| Crystal | Case | Functional | Remark | Segregation energy from an interstitial site in bulk WSi2 (negative if bound) (most stable site) [eV] |
|---|---|---|---|---|
| interstitial B at the coincidence interface of tetragonal WSi2(110) with Ta-terminated WC-type TaN(0001) | one solute atom per 0.71 nm², matched at 4:9 surface cells, rotated by 0.2°, TaN strained by 3.1% and 2.3% | RPBE | not checked against measurements; an idealized interface, with no sites tried inside the TaN | -2.37 |